{"formula": "Nb2FePtSn2", "sg": "I-42d", "case": "biaxial ε_∥ = -3%, (100) plane", "xc": "r2SCAN+rVV10", "theoretical bandgap [eV]": 0.61}
{"formula": "MgZrCuAg", "sg": "F-43m", "xc": "PET-OMAD-S (machine-learned potential)", "G_Hill [GPa]": 36.24, "Young's modulus (Voigt–Reuss–Hill average) [GPa]": 96.90, "stiffness matrix element C11 [GPa]": 127.8, "stiffness matrix element C12 [GPa]": 84.66, "stiffness matrix element C44 [GPa]": 51.31, "ν_H": 0.337}
{"formula": "HfNi2Ga", "sg": "Fm-3m", "case": "lattice parameters set to TiNi2Ga values", "xc": "HSEsol", "remark": "doubtful: the cells may be in different spin or electronic states, so their differences needn't come from the stated change", "total magnetic moment per atom [μ_B/atom]": 0.11}
{"formula": "Au2AgGa", "sg": "R-3m", "xc": "BEEF-vdW", "formation energy per atom [eV atom⁻¹]": -0.05}